Simulation summary

fluorinated α-Al2O3(0001), with 15.3 bridging F per nm², etch step *AlF3 + *O + HF(g) + HF(g) → *AlF3-F + *O-H + HF(g) (HF splitting its H-F bond over AlF3 and O, with a second HF as the proton's relay), 1.37 nm² slab cell; ωB97M-V//r2SCAN+rVV10 (remark: not checked against measurements; a lower path may exist; a surface atom is also pulled from its site); activation barrier (from the adsorbed state) 3.78 eV; transition-state energy (relative to the separated reactants) 3.28 eV; reverse barrier (from the adsorbed products) 3.30 eV
aqueous conversion of [CaF(OH)(H2O)6] (distorted square antiprismatic, singlet) to [CaF(OH)(H2O)4] (octahedral, singlet), stoichiometry completed with H₂O(l); PBE0-D3(BJ)/SMD//B3LYP-D4 with no outer waters (remark: not checked against measurements); standard Gibbs energy change at 25 °C -10.8 kJ/mol
wurtzite AlN co-doped with Zn (16.7% of cation sites) and Ge (16.7% of cation sites), unstressed single-domain crystal, disorder represented by a single Al32Zn8Ge8N48 quasirandom cell; DFT-HSE06 (remark: not checked against measurements); piezoelectric constant e33 1.12 C/m²; piezoelectric constant e31 -0.51 C/m²; piezoelectric constant e15 -0.32 C/m²; piezoelectric constant e31,f of a clamped film -0.81 C/m²
reaction Ti(N(CH3)2)2CpN* → Ti(N(CH3)2)2(Cp)* + N* on N/Ti-terminated TiN(100); rev-vdW-DF2 (remark: a much lower path may exist; DFT didn't follow the whole path); Ti-N distance in the transition state (breaking bond) 3.13 Å; magnitude of the transition state's imaginary frequency (rigid slab) 115 cm-1; net Bader charge on the adsorbate in the transition state -0.93 e; zero-point correction to the forward barrier 0.04 eV
gas-phase reaction Li(OEt) → LiH + MeCHO; PBE0-D3(BJ) (remark: not checked against measurements); reaction enthalpy at 298 K 212.8 kJ/mol; reaction entropy at 298 K and 1 bar 140 J/(mol K)
polar orthorhombic (Pca21) HfO2 with Y on 3.12% of the cation sites and F on 1.56% of the anion sites, stress-free, one quasi-random Hf31YO63F cell, uniform polarization reversal with the polar and spacer layers swapping roles; r2SCAN+rVV10 (remark: this method missed its lab check; another path to the same state is lower; real films switch at far lower fields); intrinsic coercive field from the path's steepest slope (forward) 17.4 MV/cm; intrinsic coercive field from the path's steepest slope (backward) 15.5 MV/cm
β-Si3N4, native Si interstitial (Si_i), charge -3, C3h symmetry, atom: the defect's Si, with 3 Si and 3 N as neighbours; DFT-r2SCAN; single-atom (Einstein) wavenumber (stiffest axis, with all other atoms held) 455 cm-1; single-atom (Einstein) wavenumber (middle axis, with all other atoms held) 454 cm-1; single-atom (Einstein) wavenumber (softest axis, with all other atoms held) 228 cm-1
reaction Rh(C2H4)2Cp(g) + 5/2 CH3OH(g) → Rh(s) + 2 C2H4(g) + 5/2 HCHO(g) + 5/2 C2H2(g) + 5/2 H2(g); r2SCAN+rVV10//rev-vdW-DF2 (remark: this method missed its lab check, putting depositions too far uphill); electronic reaction energy 9.32 eV; reaction free energy with each gas at 1 bar (200 °C) 4.13 eV; reaction free energy with each gas at 1 bar (300 °C) 3.25 eV; reaction free energy with each gas at 1 bar (400 °C) 2.37 eV
TiN(001)/a-HfO2/TiN(001) stack with 5.2 extra O atoms per nm², O atom (bonded to 3 Hf at 2.03 to 2.23 Å; 2.6 Å from the defect's centre; 4.5 Å into the amorphous HfO2 from the electrode's outer plane) at an O vacancy (4.2 Å into the amorphous HfO2 from the electrode's outer plane) in a stack; LAK ΔSCF on r2SCAN geometries (remark: atoms' shifts narrowly missed their lab check; one small model of the interface; the stack has a lower, rebuilt form; includes a wider rearrangement of the stack; atoms move off their sites; the defect has rebonded away from its first site; the oxide's binding energies are probably too high); core-level O 1s binding energy (from the Fermi level, calibrated to one measured line) 530.56 eV
Gd-substituted wurtzite Al0.67Sc0.33N (2.08% cation-site substitution), σ = 0, Al31Sc16GdN48 SQS (one configuration), homogeneous P reversal, wurtzite → h-BN-like → inverted wurtzite; r2SCAN+rVV10; spontaneous polarization (half the charge switched along c) 109.0 μC/cm²; mean travel of the anions relative to the cations 1.050 Å; effective charge of an anion over its travel -3.02 e
gas-phase electron-impact dissociative ionization SnF(NH2)2 + e⁻ → NH2⁺ + SnF(NH2) + 2e⁻; B2GP-PLYP-D3(BJ)//ωB97X-D3(BJ) (remark: not checked against measurements); thermochemical threshold energy at 0 K 12.13 eV
aqueous reaction H2O + H15FOSi10 (SMILES O[Si]1(F)[SiH]2[SiH2][SiH]3[SiH2][SiH]([SiH2]2)[SiH2][SiH]1[SiH2]3) → H17FO2Si10 (SMILES O[Si](O)(F)[SiH]1[SiH2][SiH]2[SiH2][SiH2][SiH2][SiH]([SiH2]2)[SiH2]1), pure water as a continuum only, non-dissociated solutes at 1 mol/L; DLPNO-CCSD(T)/CBS//B3LYP-D4 plus ωB97M-V/SMD solvation (remark: checked against only a few measurements); Gibbs energy of reaction at 25 °C -70.1 kJ/mol
nitrogen-on-oxygen substitutional defect in amorphous indium-gallium-zinc oxide (In:Ga:Zn molar ratio of 2:3:1), site-averaged (n = 3), host O bonded to 2 In and 2 Ga before substitution; DFT-HSE06 (remark: a learned potential made the glass; not checked against measurements, and a related check on crystals missed); transition level above valence band (+1/-1) 1.56 eV
monoclinic InGaZnO4 (P2/m), N interstitial (N_i), ordered cation arrangement, net magnetization 1 μB (q = +2), 2 μB (q = +1), local-minimum rather than ground-state structure for q = +2; HISS (remark: one charge is never the lowest (negative U); such values missed their lab check); emission width at 0 K (electron capture at charge +2) 0.38 eV
MoF2⁺ + NH2⁻ channel in the electron-impact ion-pair dissociation of gas-phase MoF2(NH2); PBE0-D3(BJ)//ωB97X-D3(BJ) (remark: not checked against measurements); thermochemical threshold energy at 0 K 11.95 eV
reduction half-reaction [Ti(OH)3(H2O)3]⁺ + e⁻ → [Ti(OH)3(H2O)3] in water; ωB97M-V/SMD//B3LYP-D4 with 12 explicit outer waters (remark: the method's mean absolute error on like measurements is 0.19 V); standard reduction potential vs SHE -0.45 V
vacancy–impurity complex In_B–V_N in 2D h-BN (free-standing monolayer); r2SCAN+rVV10 (remark: depends on the cell's size; a lower bound, as the guest's own compounds aren't counted; not checked against measurements); formation energy when neutral (B-rich, with In from solid In) 6.93 eV; formation energy when neutral (N-rich, with In from solid In) 6.93 eV
CH on the Co/Si-terminated CoSi(100) surface at an initial Si adatom coverage of 13.7 nm⁻², slab cell with a surface area of 1.17 nm²; optB88-vdW//rev-vdW-DF2 (remark: the same calculation in rev-vdW-DF2 missed its lab check on clean surfaces); formation energy (against CH4(g) and H2(g)) 1.03 eV; change in adsorption energy from the clean surface (positive if weaker) -0.23 eV
clean (0001) surface of cobalt, surface Co atom (bonded to 9 Co, and to S of the adsorbate; 0.1 Å above the adsorbate-free surface's top heavy atom; one of 2 alike) beside the adsorbed product of the step EtSH → SEt* + H* (EtSH dissociates at a bond to H), surface concentration Γ = 1.19 nm⁻²; r2SCAN+rVV10 (remark: the product may have lower forms); shortest bond length Co-Co 2.40 Å; longest bond length Co-Co 2.62 Å; bond length Co-S (to the adsorbate) 2.22 Å
reaction CH2NH2* → CHNH2* + H* on Si-terminated ZrSi2(021) (axes c < a < b); r2SCAN+rVV10//rev-vdW-DF2 (remark: the same calculation in rev-vdW-DF2 missed its lab check); activation barrier from the adsorbed reactant 1.34 eV
polar orthorhombic (Pca21) Hf0.5Zr0.5O2 with Gd on 6.25% of the cation sites, Ce on 3.12% of the cation sites and compensating vacancies on 1.56% of the O sites, stress-free, one quasi-random Zr15Hf14Gd2CeO63 cell, uniform polarization reversal with oxygen crossing the cation planes, through Pbcm; HSE06 on r2SCAN+rVV10 geometries (remark: 4f levels left out); theoretical band gap (at the transition state) 3.45 eV
gas-phase reaction SiBr(OMe)3 → Si(OMe)3 + Br; r2SCAN-D4//PBE0-D3(BJ); bond dissociation enthalpy at 298 K 418.1 kJ/mol
0.25 ML O(hcp)/Ru(0001)-(2×2), surface Ru atom (bonded to 9 Ru, and to O and C of the adsorbate; 1.2 Å below the adsorbate-free surface's top heavy atom; one of 2 alike) beside intact adsorbed RuCpEt(CO)2, surface concentration Γ = 0.99 nm⁻²; r2SCAN on r2SCAN+rVV10 geometries (remark: at best metastable, as a reacted form is lower); Bader charge of Ru (ground state) 0.19 e; Bader charge of Ru (with the core hole, counting its charge) -0.12 e
amorphous oxide with a metal composition of In:Ga:Zn = 2:2:1, Ga atom (bonded to 4 O; 3.90 Å from the defect) at interstitial H (charge -1; as H on metal; nearest metals In at 1.8 Å, In at 1.9 Å, Ga at 2.7 Å, Ga at 3.2 Å and In at 3.4 Å); HSE06 on r2SCAN geometries (remark: such values missed their lab check; a learned potential made the glass; usually not the lowest form at this charge); quadrupole coupling C_Q of ⁷¹Ga -20.0 MHz
Al-substituted Si3Ge (P-4m2, 1.56% of Ge atoms replaced, dopant density 1.9×10²⁰ cm⁻³), neutral dopants arranged periodically in an ordered alloy, cell fixed to the undoped r2SCAN cell; DFT-r2SCAN (remark: the same calculation in HSE06 missed its lab check); change from spin-orbit coupling in the optical effective mass (undoped host with as many holes in rigid bands) 13 %
single gas-phase pair of neutral K and As atoms, lowest electronic state found, relative to the separated-atom limit; scalar-relativistic r2SCAN (remark: not checked against measurements); interaction energy (0.5 Å apart) 1186.1 eV; interaction energy (0.6 Å apart) 650.9 eV; interaction energy (0.7 Å apart) 392.1 eV; interaction energy (0.8 Å apart) 253.6 eV; interaction energy (0.9 Å apart) 168.4 eV; interaction energy (1 Å apart) 112.0 eV
gas-phase reaction HfCpCl3 + C6H5OH → Hf(OC6H5)Cl3 + CpH, second reactant: a molecular model of a phenolic hydroxyl; surface modeled: an oxidised carbon mask, or a resist; transition-state theory with Eckart tunneling on PBE0-D3(BJ)//ωB97X-D3(BJ) (remark: not checked against measurements); log10 of the rate constant in cm³ molecule⁻¹ s⁻¹ (100 °C, high-pressure limit) -25.9; log10 of the rate constant in cm³ molecule⁻¹ s⁻¹ (200 °C, high-pressure limit) -23.9; log10 of the rate constant in cm³ molecule⁻¹ s⁻¹ (300 °C, high-pressure limit) -22.5; log10 of the rate constant in cm³ molecule⁻¹ s⁻¹ (400 °C, high-pressure limit) -21.5
monoclinic HfO2 (P21/c), Mo interstitial (Mo_i), spin magnetic moments of 1 and 0 μB in charge states +1 and 0, respectively; HISS (remark: the spin is unsure); mass-weighted displacement ΔQ between the charge states (+1/0) 2.49 amu^½ Å; largest displacement of an atom between the charge states (+1/0) 0.13 Å
glassy HfSiO4, one N2 molecule, at one cell's bottleneck, in a ring of 3 Hf, 4 Si and 7 O atoms, centred 1.52 Å from the nearest atom of the undisturbed glass, closest contact N to Hf 2.27 Å, at the transition state; r2SCAN+rVV10 (remark: a learned potential made the glass); harmonic wavenumber of the guest with the glass held still (highest mode) 2520 cm-1; harmonic wavenumber of the guest with the glass held still (2nd highest mode) 430 cm-1; harmonic wavenumber of the guest with the glass held still (3rd highest mode) 380 cm-1; harmonic wavenumber of the guest with the glass held still (4th highest mode) 240 cm-1; harmonic wavenumber of the guest with the glass held still (5th highest mode) 210 cm-1
3R-MoS2 (R3m), Sn dopant on a S site (SnS), 3a site, CN = 3 (Mo), d_avg = 2.40 Å; DFT-HSE06; emission width at 300 K (electron capture at charge 0) 0.20 eV
Ni(111) with adsorbed CH2CHC(O)CHCHCHCH; optB88-vdW//rev-vdW-DF2 (remark: the same calculation in rev-vdW-DF2 missed its lab check; close to its periodic image, so may depend on the cell's size); formation energy (against CH4(g), H2O(g) and H2(g)) 6.60 eV
F on O's site in amorphous In-Ga-Zn oxide (In:Ga:Zn = 2:1:1), at an O site originally bonded to Zn at 1.94 Å, In at 2.12 Å, In at 2.14 Å, In at 2.19 Å; DFT-r2SCAN (remark: a learned potential made the glass; not checked against measurements; one site in one model); reaction energy of filling the O vacancy (negative if favourable) (from ½F2, charge 0 when empty and +1 when filled, Fermi level at the conduction band minimum) -4.78 eV; reaction energy of filling the O vacancy (negative if favourable) (from ½F2, charge +2 when empty and +1 when filled, Fermi level at the conduction band minimum) -4.66 eV